Computed values

compound & symmetry & theory & remark & calculated bandgap [eV] \\
\hline
tetragonal MoFe$_8$ & No. 139 & DFT-r2SCAN & doubtful & 0.00 \\